orthorhombic zinc monoarsenide (001) surface; r2SCAN+rVV10 (remark: about 0.4 eV less on a face of like energy); semilocal electron affinity 4.09 eV; semilocal ionisation energy 4.69 eV
Ag2GeS3 (Cmc21); r2SCAN+rVV10; shear modulus 13 GPa; Young's modulus 36 GPa
SrCu2Ga3 (P6/mmm); r2SCAN+rVV10; density 6.79 g/cm³; energy above competing phases 40 meV/atom; cohesive energy 3.55 eV/atom; states at Fermi level 0.26 per eV per atom
InGa2Sb3 (Cc), (010) surface; DFT-r2SCAN (remark: on (010), C next to Ga, H to Ga and Sb); barrier to splitting adsorbed CH4 in r2SCAN 1.95 eV; barrier to splitting gaseous CH4 in r2SCAN 1.863 eV; energy of CH4's fragments side by side in r2SCAN 0.83 eV; transition-state energy for splitting CH4 in r2SCAN 1.86 eV
Zr31TiN32 (Pm-3m); DFT-PBEsol; density 7.36 g/cm³; energy above competing phases 10 meV/atom; states at Fermi level 0.33 per eV per atom
Tb3PSe2 (010) surface (Immm); RPBE; adsorption energy of whole N2 in RPBE -0.21 eV
AuInBi (R-3m); r2SCAN+rVV10; volume 25.9 Å³ per atom
ThAl3 (0001) surface (P63/mmc); DFT-r2SCAN; surface energy 1.31 J/m²
TiPdGe (Pnma); DFT-r2SCAN; shear modulus 75 GPa; Young's modulus 196 GPa
BaAg3Te3 (Immm); r2SCAN+rVV10; energy of formation -0.60 eV per atom
Pb2CdBr6 (P-31m); r2SCAN+rVV10; shear modulus 7 GPa; Young's modulus 19 GPa
Li4GaTiSi2O8(PO4) (Cc); DFT-r2SCAN; density 3.17 g/cm³; energy above competing phases 109 meV/atom; cohesive energy 5.54 eV/atom